When a regular Si-Si bond with added 2 F near the interface of SiO2 on relaxed Si0.25Ge0.75(001) (distance from interface 2 into the Si0.25Ge0.75: 0.7 Å) is calculated with r2SCAN meta-GGA (remark: one site in one model; one charge is only metastable; the same calculation in HSE06 missed its lab check), the transition level above valence band of Si0.25Ge0.75 (+2/0) is -0.90 eV.